Computed values

interstitial C near the interface of SiO2 on the polar faces of 4H-SiC (2.2 Å into the amorphous SiO2 from interface 2, the C face, (000-1), of 4H-SiC against SiO2, bonded to 2 O + 1 Si at charge +2, bonded to 1 O + 2 Si at charge -2) was studied in HSE (remark: one site in one model; a metastable level; includes a wider rearrangement of the stack; this method missed its lab check; includes rebonding), where its E_vert(+2 → +1) − EV in 4H-SiC equals 2.03 eV, its E(q = +1, geometry of q = +2) − E(q = +1, relaxed geometry) equals 1.25 eV and its offset ΔQ of the potential energy minima in the configuration coordinate diagram, +2/+1 equals 12.5 amu^½ Å.